| Formula | Symmetry | System | Functional | Remark | Result | observed |
|---|---|---|---|---|---|---|
| InGaSeTe | R3m | sheet, 3 layers | LDA | doubtful | ionization energy 4.5 eV | - |
| ordered IrAl$_{0.25}$Ga$_{0.75}$ | Im-3m, No. 229 | - | r2SCAN+rVV10 | doubtful | density of states within about 0.4 eV of the Fermi level 0.316 states/eV per atom | - |
| MnFePdSi | F-43m, No. 216 | - | AM05 | - | density of states within about 0.4 eV of the Fermi level 0.523 states/eV per atom; spin polarisation near the Fermi level 35.46 %; largest spin moment on one atom 3.110 μB | - |
| Mo$_{4}$S$_{5}$Te$_{2}$Se | Pm, No. 6 | - | PBE+D3(BJ) | - | density 6.327 g/cm³; mean distance to the nearest neighbour 2.462 Å; lattice constant a 5.596 Å; lattice constant b 3.247 Å; lattice constant c 12.69 Å; β of the conventional cell 91.40 ° | - |
| alpha-thallium metal | - | (11-20) surface plane, 6.9 Å thick film | PET-MAD-S 1.6 (machine-learned potential) | - | surface energy 0.4 J/m² | Tl (phase not stated): mean surface energy = 0.56 J/m² (553 K) |
| MoIr | R-3m, No. 166 | (10-10) surface plane, 4.7 Å thick film | r2SCAN+rVV10 | - | work function 4.9 eV | - |
| YSc$_{2}$In$_{2}$N$_{5}$ | Immm, No. 71 | (010) surface plane, 9.3 Å thick film | PBEsol | - | ionization energy 3.9 eV | - |
| γ-Cu$_{5}$Zn$_{8}$ | - | neutral antisite Cu on the Zn sublattice (11-fold site), 26 atoms/cell | PBEsol | doubtful: the average over energy may be far from the value at the Fermi level itself, and can even change the other way | density of states within about 0.4 eV of the Fermi level 0.231 states/eV per atom | - |